| formula | space group | case | method | remark | result |
|---|---|---|---|---|---|
| a-InGaZnO (In:Ga:Zn = 5:1:6) | - | In atom (neighbours O at 2.13, 2.15, 2.15, 2.22, 2.24 and 2.26 Å; nearest metal Zn at 2.97 Å; 4.42 Å from the defect) at interstitial H (charge 0; as H on metal; nearest metals Zn at 1.7 Å, In at 2.3 Å, In at 2.5 Å, In at 3.1 Å and Zn at 3.2 Å) | HSE06 on r²SCAN geometries | a learned potential made the glass; the structure isn't a minimum in HSE06; this method's Ga and In couplings were 30 to 70% too small in two measured radicals; the isotropic part lacks core polarization; this form is never the stable one in HSE06 | a_iso(¹¹⁵In) -28.9 MHz; A_min(¹¹⁵In) (hyperfine principal value of smallest magnitude) -26.2 MHz; intermediate-magnitude principal value of the ¹¹⁵In hyperfine tensor -29.8 MHz; largest-magnitude principal value of the ¹¹⁵In hyperfine tensor -30.6 MHz |
| Co(0001) slab with an adatom | - | reaction CoCl2* + PMe3(g) → CoCl2(PMe3)* at the added Co atom (originally bonded to 3 Co), periodic surface cell, 1.31 nm² in area | r²SCAN+rVV10 | not checked against measurements; a state may be metastable | energy change on ligand uptake -2.05 eV |
| C6H6 on Ru(0001) | - | - | r²SCAN+rVV10//rev-vdW-DF2 | the same calculation in rev-vdW-DF2 missed its lab check on binding energies | harmonic ΔG_ads at 200 °C, 10 Pa -1.66 eV; harmonic ΔG_ads at 300 °C, 10 Pa -1.41 eV; harmonic ΔG_ads at 400 °C, 10 Pa -1.16 eV |
| a 5-layer stack of WSe2 in AbA BcB CaC AbA BaB stacking | - | sites lettered from the bottom, anions in capitals | LDA | not checked against measurements | a (fixed at the monolayer value) 3.252 Å; electrostatic potential step Δφ across the slab (vacuum above minus below) -197.6 mV; 2D sheet polarization normal to the plane (positive toward the top) -1.750 pC/m |
| amorphous HfO2 between TaN(001) electrodes | - | Hf atom (bonded to 5 O at 2.02 to 2.81 Å and 1 N at 2.15 Å; 2.3 Å into the amorphous HfO2 from the electrode's outer plane) in a stack | LAK ΔSCF on r²SCAN geometries | atoms' shifts narrowly missed their lab check; one small model of the interface; a final state screened by an electron from the metal, up to 1 eV under the poorly screened one; the oxide's binding energies are probably too high | Hf 4f binding-energy shift from gaseous HfF4 (Fermi-level reference for the solid, vacuum-level reference for the gas) -8.94 eV |
| gas-phase reaction Si(CH3)2(N(CH3)2)2 + SiH3NHSiH3 → Si(CH3)2(N(CH3)2)(N(SiH3)2) + HN(CH3)2 | - | second reactant: a molecular model of an imide bridge; surface modeled: silicon nitride | PBE0-D3(BJ)//ωB97X-D3(BJ) | not checked against measurements | singlet TS enthalpy relative to isolated reactants (T = 298 K) 98.3 kJ/mol |
| Br2 adsorbed on β-Si3N4(0001) with 6.0 NH2 and 6.0 NH per nm² | - | coverage 0.67 per nm², intact | r²SCAN+rVV10 | - | adsorbate net charge from Bader analysis -0.30 e; vacuum energy level shift on adsorption 0.85 eV |
| half-monolayer (2×1) phase of O in triply coordinated sites on Mo(110) | - | C atom (in C2H5; bonded to 2 H and C, and to 2 Mo of the surface) of reacted ZnEt2 (split into C2H5Zn (on Mo) and C2H5 (on Mo)), surface coverage 0.89 nm⁻² | RPBE ΔSCF on r²SCAN+rVV10 geometries | its lab check passed, but had no case like this; other products may be lower | C 1s core-level binding energy (CLBE, Fermi-level reference, aligned to one measured peak) 283.55 eV |
| the gas-phase dissociative ionization e⁻ + AlMe2(NMe2) → AlMe2⁺ + NMe2 + 2 e⁻ | - | - | B2GP-PLYP-D3(BJ)//ωB97X-D3(BJ) | not checked against measurements | thermochemical reaction threshold ΔE(0 K) 10.18 eV |
| WSi2 | I4/mmm | antisite disorder, long-range order parameter 0.90, where 1 is ordered and 0 random | LDA on PBEsol geometries | - | electronic density of states at the Fermi energy, N(EF) 0.23 states/(eV atom); total energy per atom referenced to the perfect lattice 0.152 eV atom⁻¹ |
| gas-phase reaction Zr(NMe2)3(NEtMe) → Zr(NMe2)3 + NEtMe | - | - | ωB97M(2)//PBE0-D3(BJ) | not checked against measurements | bond dissociation enthalpy (BDE) at 298 K 373.4 kJ/mol |
| amorphous In-Ga-Zn oxide (In:Ga:Zn = 2:1:1) | - | Zn atom (neighbours O at 1.87, 1.88 and 1.99 Å; nearest metal Ga at 2.98 Å; 1.96 Å from the defect) at an O vacancy (charge +1; the missing O was bonded to 1 Ga and 2 Zn; nearest metals Ga at 1.8 Å, Zn at 2.0 Å, Zn at 2.8 Å, Zn at 3.0 Å and Zn at 3.3 Å) | LAK on r²SCAN geometries | a learned potential made the glass; this form is never the stable one in HSE06 | s-orbital spin population in the atom's PAW sphere 0.003 electrons; atomic p spin population (PAW sphere) 0.022 electrons; d-orbital spin population in the atom's PAW sphere 0.024 electrons |
| SiMe3(OMe) adsorbed on bare anatase TiO2(101) | - | not dissociated, surface concentration 0.86E14 cm-2 | rev-vdW-DF2//r²SCAN+rVV10 | not checked against measurements | adsorption energy E_ads (negative = exothermic) -0.92 eV |
| an O vacancy near the interface of amorphous Al2O3 on amorphous InGa3Zn2O8 | - | 1.2 Å into the amorphous Al2O3 from interface 1, at a site bonded to 2 Al + 1 Ga, Fermi level at the VBM of amorphous InGa3Zn2O8, against O2 molecules | HSE06 | one site in one model; not checked against measurements | formation energy of the defect with charge q = 0 5.19 eV |
| the gas-phase dissociative ionization e⁻ + SiMe3(OCH2CF3) → SiMe3 + OCH2CF3⁺ (rearranged) + 2 e⁻ | - | - | ωB97M-V//ωB97X-D3(BJ) | not checked against measurements | thermochemical reaction threshold ΔE(0 K) 13.00 eV |
| D023 Al3Zr(114) / 7.7 O atoms per nm² / D023 Al3Zr(114) junction | - | written bottom/top, close-packed rows ∥, the two leads aligned with each other | PBEsol + Landauer transport | the same calculation in r2SCAN missed its lab check on sharp joins of pure metals; an idealized interface | AR 2.55 fΩ m²; average electron reflection coefficient 49.6 %; area-normalised Landauer conductance, G/A 0.1948 ×10¹⁵ S/m² |
| a-InGaZnO (In:Ga:Zn = 4:2:3) | - | O atom (bonded to 1 In, 1 Ga and 2 Zn at 1.88 to 2.41 Å), pristine, quenched model 2 | LAK on r²SCAN geometries | such values missed their lab check; a learned potential made the glass | nuclear quadrupole coupling constant C_Q of ¹⁷O 2.44 MHz |
| wurtzite GaN containing 8.33 at.% scandium relative to total cations | - | (0001) film, -3% biaxial strain, one Ga44Sc4N48 SQS | r2SCAN | not checked against measurements | piezoelectric coupling coefficient kt^2 0.5 % |
| freestanding (110)-oriented ZrO2 thin film 5 cation layers thick, cut from the ferroelectric orthorhombic Pca2_1 phase | - | polar axis [001], no adsorbates | one-shot HSE06 on r²SCAN+rVV10 orbitals and geometries | not checked against measurements; the k-mesh can miss a band edge | EA (bulk band edge, higher-vacuum-level surface) 1.37 eV; electron affinity E_vac − EC (bulk EC, lower of the two faces' vacuum levels) 1.24 eV |
| face-centered cubic rhodium | - | diffusion of rhodium-site tin via rhodium vacancies, path: the lowest for long-range travel | r2SCAN | the same calculation in PBEsol missed its lab check | volume of migration, defined as +∂Em/∂p 3.0 Å3; strain derivative of the migration barrier for biaxial strain in the (111) plane (tensile positive), minimum over orientations -95 meV/%; strain derivative of the migration barrier for biaxial strain in the (111) plane (tensile positive), maximum over orientations -59 meV/%; min. dE_m/dε over orientations (uniaxial stress ∥ [100], tensile ε > 0) -134 meV/%; largest (most positive) strain coefficient of the migration energy among orientations, under uniaxial tension along [100] 51 meV/% |
| O vacancy near the amorphous HfO2/amorphous InGa3Zn2O8 interface | - | 5.8 Å into the amorphous HfO2 from interface 1, total charge +2, reaction: H in the O vacancy + H on a nearby anion → the vacancy + H2 | r²SCAN + transition-state theory with a kT/h prefactor | one path at one site in one model; not checked against measurements | decadic logarithm of the forward rate constant in 1/s, corrected for zero-point energy, at 125 °C 6.8; decadic logarithm of the forward rate constant in 1/s, corrected for zero-point energy, at 400 °C 9.5; log10 of the reverse-reaction rate per second with zero-point vibrational energy correction, 125 °C 9.2; log10 of the reverse-reaction rate per second with zero-point vibrational energy correction, 400 °C 10.9 |
| gas-phase electron-impact dissociative ionization e + SiOF(OH) → SiOF⁺ + OH + 2e | - | - | r²SCAN-D4//ωB97X-D3(BJ) | not checked against measurements | thermochemical reaction threshold ΔE(0 K) 15.33 eV |
| aqueous cleavage of the In-O bond of In(OH)2(H2O)-OSn(OH)3 (a cluster model of an oxide of In, Ga, Zn or Sn, such as IGZO or ITO) by H3PO4 | - | explicit solvation by 3 further H2O, 1 mol dm⁻³ etchant, mechanism in which the metal first coordinates the new ligand | ωB97M-V/C-PCM//B3LYP-D4 | this method missed its lab check; the change with temperature is unreliable; the metal has fewer neighbors than in many solids, so may react far more easily than its film; the metal may hold too few waters; ωB97M-V's barriers on metals are below measured ones; forms with a further bridge, which can be much lower, were left out | log10 of the Eyring rate constant per bond (s⁻¹) at 80 °C and 1 M etchant 6.9; log10 of the Eyring rate constant per bond (s⁻¹) at 160 °C and 1 M etchant 8.0 |
| a free-standing (111) film of 2 cation layers cut from polar orthorhombic (Pca21) HfO2 | - | polar axis c, with 1 × (OH⁻ added on the positive face and H⁺ added on the negative face) per 45 Å² cell | r²SCAN+rVV10 | not checked against measurements | relaxation of the metal-layer spacing d_1,2 compared with the bulk crystal (first layer on the positive side of the polarization) 0.0 % |